Calculated properties

| crystal | symmetry | system | method | remark | result |
|---|---|---|---|---|---|
| TaRh4Al5 | P4/mmm | Zn substituting for Al (site 1 of 3), 1 in 20 | r2SCAN | - | electronic DOS in a window of about ±0.4 eV centered on the Fermi energy 0.272 states/eV per atom |
| orthorhombic Zr4Ta2NiGe2 (zirconium tantalum nickel germanide) | Amm2, no. 38 | - | r2SCAN | - | electronic DOS in a window of about ±0.4 eV centered on the Fermi energy 0.670 states/eV per atom; alloy formation enthalpy from the P-62m parent compounds Zr6NiGe2 and Ta6NiGe2 78.61 meV atom⁻¹ |
| trigonal Ti2NbSi2C5 | P3m1, no. 156 | neutral native Nb interstitial (Nb_i), 30-atom cell | r2SCAN+SOC | doubtful: the cells may differ in a second way, such as a distortion that only some of them made, so their differences needn't come from the stated change | electronic DOS in a window of about ±0.4 eV centered on the Fermi energy 0.162 states/eV per atom |
| monoclinic Nb2HfSi2C5 | Cm, no. 8 | Y atom occupying a Nb lattice site (Y_Nb) (site 1 of 2), 1 in 6 | HISS | doubtful: the average over energy may be far from the value at the Fermi level itself, and can even change the other way | electronic DOS in a window of about ±0.4 eV centered on the Fermi energy 0.245 states/eV per atom |